Relaxed structures from a DFT study of the gas-phase protolysis Ni(EtCp)2 + HCOOH → Ni(EtCp)(HCOO) + EtCpH; EtCpH: 1-ethylcyclopentadiene

They can include metastable forms and fragments. Learned potentials proposed many of the starting structures.

A free molecule (8 C, 10 H, 1 Ni and 2 O atoms, triplet), relaxed in ωB97X-D3(BJ):
21
pbc="F F F"
Ni -0.948 0.373 0.715
C 1.87 -1.572 -0.192
H 2.545 -0.85 0.295
H 2.476 -2.437 -0.502
H 1.139 -1.913 0.558
C 1.159 -0.947 -1.395
H 0.513 -1.697 -1.877
H 1.902 -0.645 -2.153
C 0.317 0.253 -1.047
C 0.71 1.365 -0.234
H 1.681 1.492 0.245
C -0.381 2.278 -0.154
H -0.397 3.21 0.412
C -1.465 1.725 -0.886
H -2.456 2.166 -0.996
C -1.031 0.479 -1.439
H -1.633 -0.2 -2.044
O -1.444 0.474 2.713
C -1.509 -0.787 2.704
H -1.767 -1.33 3.634
O -1.282 -1.437 1.643

A free molecule (8 C, 10 H, 1 Ni and 2 O atoms, singlet), relaxed in ωB97X-D3(BJ):
21
pbc="F F F"
Ni -0.987 0.736 0.112
C 0.866 -2.244 -0.805
H 1.343 -2.92 -1.531
H 0.854 -2.76 0.168
H -0.176 -2.081 -1.121
C 1.62 -0.917 -0.724
H 1.666 -0.452 -1.723
H 2.666 -1.096 -0.421
C 1.015 0.077 0.233
C 0.38 -0.211 1.481
H 0.213 -1.202 1.903
C -0.081 1.014 2.021
H -0.66 1.136 2.937
C 0.343 2.081 1.154
H 0.131 3.14 1.3
C 1.033 1.506 0.068
H 1.456 2.033 -0.788
O -2.935 1.204 -0.014
C -2.955 0.537 -1.087
H -3.895 0.438 -1.664
O -1.896 -0.017 -1.501

The reactants' complex (15 C, 20 H, 1 Ni and 2 O atoms, triplet), relaxed in ωB97X-D3(BJ):
38
pbc="F F F"
Ni -0.979 0.882 0.249
C -1.853 -2.004 -2.106
H -1.504 -2.835 -2.738
H -1.498 -2.181 -1.079
H -2.954 -2.041 -2.088
C -1.349 -0.663 -2.637
H -0.253 -0.69 -2.745
H -1.746 -0.502 -3.656
C -1.724 0.519 -1.781
C -2.829 0.617 -0.883
H -3.546 -0.173 -0.665
C -2.827 1.919 -0.304
H -3.539 2.293 0.433
C -1.721 2.634 -0.837
H -1.431 3.654 -0.583
C -1.041 1.772 -1.745
H -0.144 2.02 -2.315
C 2.397 -0.355 -1.154
H 1.771 0.363 -1.708
H 2.913 -0.996 -1.885
H 3.166 0.209 -0.605
C 1.555 -1.194 -0.196
H 2.224 -1.86 0.377
H 0.875 -1.854 -0.759
C 0.742 -0.381 0.778
C -0.407 -0.831 1.495
H -0.859 -1.819 1.406
C -0.856 0.219 2.347
H -1.718 0.181 3.012
C 0.009 1.332 2.161
H -0.072 2.3 2.656
C 0.995 0.965 1.193
H 1.797 1.603 0.825
O 4.065 -0.492 2.018
C 3.679 -0.744 3.13
H 4.315 -1.186 3.923
O 2.444 -0.539 3.592
H 1.906 -0.141 2.875
